optB88-vdW//rev-vdW-DF2 run on Ir(CH2CHCH2)3 adsorbed on Al/Ir-terminated IrAl(110) (remark: the same calculation in rev-vdW-DF2 missed its lab check) finished: energy of adsorption (negative = exothermic) = -0.77 eV, formation energy referenced to solid Ir and gas-phase CH4 and H2 = 9.92 eV